Formula	Symmetry	Functional	Result
SrSn(AsO4)2	C2/m, no. 12	r2SCAN meta-GGA	shear elastic modulus 39.8 GPa; modulus of elasticity in tension 98.3 GPa; Poisson ratio 0.24; calculated density 4.69 g/cm3; bulk modulus 52.4 GPa; A^U 1.2
BaZn(SeO4)2	R-3, no. 148	r2SCAN meta-GGA	∂Eg/∂p 20.9 meV/GPa; calculated ∂Eg/∂(ln V) -1.08 eV; calculated hydrostatic deformation potential of the lowest direct gap (dE/d ln V) -1.32 eV; bulk modulus 51.5 GPa